Compound; Symmetry; Case; Method; Theoretical E_gap [eV]
Co₂Ni₂Cu₃; Imm2; at p = 4 GPa; HSE; 0.00